## Ge–As–Te–Se glass (44 at.% Ge, 8 at.% As, 17 at.% Te and 31 at.% Se)
r2SCAN with HSE06's shift results
remark: a learned potential made the glass
refractive index at 1550 nm: 3.894